Calculations on CdZnSSe in Amm2 with rev-vdW-DF2 yield a density of 5.756 g/cm³, a mean distance to the nearest neighbour of 2.565 Å, a lattice constant a of 3.692 Å, a lattice constant b of 3.524 Å, a lattice constant c of 12.81 Å and a mean distance from the Cd site to its 6 nearest neighbours of 2.795 Å. With GGA-PBE, we obtain for SrHfS3 in Pm-3m a lowest optical phonon at the zone centre (negative if imaginary) of -61.25 cm⁻¹. With GGA-PBEsol, we obtain for ordered PbTe0.25Se0.75 in Pm-3m (-1.2% [111] uniaxial strain) an energy relative to the unstrained cell of 0.414 meV/atom and a uniaxial stress, positive in tension of -0.395 GPa. With PBE+D3, we obtain for Mg2GeSiN4 in Pc a calculated band gap of 3.31 eV.